Simulation summary

CCSD(T) with measured sublimation enthalpies gives the reaction Ir(MeCp)(cod)(g) + 75/4 O2(g) → Ir(s) + 14 CO2(g) + 19/2 H2O(g) (cod: 1,5-cyclooctadiene) a reaction enthalpy at 298 K of -83.16 eV.